{"formula": "BiSe", "sg": "P2_1/c", "xc": "PBE+D3(BJ)", "transverse wave speed c_T in a polycrystalline solid [km s⁻¹]": 1.196, "Θ_D (elastic) [K]": 129.3}
{"formula": "AgCuHgI4", "sg": "P222", "xc": "GFN1-xTB (tight binding)", "transverse wave speed c_T in a polycrystalline solid [km s⁻¹]": 1.226, "Θ_D (elastic) [K]": 122.9}
{"formula": "BC8 Ge", "xc": "PBE", "transverse wave speed c_T in a polycrystalline solid [km s⁻¹]": 2.583, "Θ_D (elastic) [K]": 302.6, "measured": "Ge (cubic, Fd-3m): transverse speed of sound = 3.2 km/s; Ge (diamond, Fd-3m): Debye temperature = 360 K (mean value)"}
{"formula": "SiGe", "sg": "Pm", "xc": "GFN1-xTB (tight binding)", "transverse wave speed c_T in a polycrystalline solid [km s⁻¹]": 3.246, "Θ_D (elastic) [K]": 378.3}